DFT results

NbZrVN3 in Fmm2 / HSE / calculated E_gap: 0.00 eV